Compound & Symmetry & Functional & Remark & V/N [Å3/atom] \\
\hline
Fe2Ru9Ag & P4/mmm & r2SCAN meta-GGA & doubtful & 13.7 \\